Sodium substituting for boron (Na_B) in c-boron nitride (-2 charge state, excluding phonon scattering by free carriers) was studied in PBEsol (partly with r2SCAN force constants) + T-matrix and Boltzmann transport (remark: the same calculation in r2SCAN missed its lab check on dopants that give free carriers; the defect's scattering is probably a little low), where its defect concentration for a 10% reduction in lattice thermal conductivity at room temperature equals 3.2e+18 per cm³ and its defect concentration for a 50% reduction in lattice thermal conductivity at room temperature equals 5.9e+19 per cm³.